When a (100)-oriented surface of Y₂Sc₂InN₅ [C2/m, #12] (9.5 Å thin film) is calculated with DFT (r2SCAN) (remark: doubtful: it includes the strain energy of another functional's geometry), the surface energy is 3.29 J m⁻².

When Sb substituting for Te (site 2 of 2) in Cd4SSeTe2 [R3m] (1 in 8) is calculated with LAK (remark: doubtful: the moment doesn't fit the electron count, so bands are partly filled on this k-mesh), the cell spin magnetic moment is 0.769 Bohr magnetons and the largest atomic spin magnetic moment is 0.179 Bohr magnetons.